Compound & Space group & Case & Theory & Remark & Result & expt. \\
\hline
Nb5Te4 & I4/m & Rh-for-Nb substitution (12-fold site), 1 out of 15 & DFT-r2SCAN & doubtful: the cells may differ in a second way, such as a distortion that only some of them made, so their differences needn't come from the stated change & density of states within about 0.4 eV of the Fermi level 0.360 states/eV per atom & - \\
SnIn4Mg4 & I4/mmm & neutral antisite In on the Mg sublattice, 27-atom simulation cell & DFT-r2SCAN & - & mean outward shift of the defect site's first shell of neighbours 0.018 Å; largest shift of a host atom 0.140 Å & - \\
MgBeZn2Te4 & Pm & - & DFT-PBEsol & - & mean electronic relative permittivity 7.734; long-wavelength refractive index (mean over directions) 2.781 & - \\
AgSr2(001) surface & Pnma & film 11.1 angstroms in thickness & DFT-HSE06 & - & work function 2.5 eV & - \\
Al4CoIr5 & P4/mmm & - & PET-OMat-S (machine-learned potential) & - & shear modulus (Hill average) 110.6 GPa; Young's modulus (Hill average) 285.9 GPa; elastic constant C11 357.4 GPa; elastic constant C12 155.3 GPa; elastic constant C13 182.5 GPa; elastic constant C33 311.3 GPa & - \\
Au2NiSc3 & P-3m1 & Pt-for-Au substitution (site 3 of 3), doped with 25% platinum & DFT-PBEsol & - & density of states within about 0.4 eV of the Fermi level 0.750 states/eV per atom & - \\
C15 V2Ta & - & Cd-for-Ta substitution, 1 out of 8 & DFT-r2SCAN & - & density of states within about 0.4 eV of the Fermi level 0.938 states/eV per atom & - \\
21R-SiC & - & Se-for-Si substitution (site 1 of 7), doped with 14.3% selenium & DSH & doubtful & calculated widest gap near the Fermi level 0.315 eV; net spin moment of the cell 0.480 μB; largest spin moment on one atom 0.430 μB & undoped SiC (21R, R3m): band gap = 2.86 eV (4.2 K, indirect, exciton gap (exciton binding energy not added)) \\
BaLaNO & R3m & (11-20) surface, 11.3 Å film & PBEsol+D3 & - & ionization energy 2.2 eV & - \\
RhTeCl & C2/m & sheet, 2 layers & HSEsol & - & ionization energy 6.1 eV & - \\
CrInSe3 & Cmc21 & - & r2SCAN+rVV10 & - & formation energy -0.7 eV/atom & - \\
ZnK4Sb2(10-10) surface & R-3m & film 5.1 angstroms in thickness & DFT-r2SCAN & - & electron affinity 1.3 eV & - \\